monoclinic KMgAsO4 [C2] | HSE06 hybrid DFT | mean atomic volume 18 Å^3/atom
tetragonal VNbO4 [I4_1/a], (001) surface, 5.1 Å thick | r2SCAN meta-GGA | average nearest-neighbor distance ⟨d_NN⟩ 1.869 Å | z_max − z_min of the slab's atomic positions 4.335 Å | min. internuclear distance 1.865 Å
monoclinic Sc6GeTe3S2 [C2] | HISS | calculated energy band gap 0.0 eV
V5Al3 [I-4m2] | r2SCAN meta-GGA | ΔH_f -0.2 eV/atom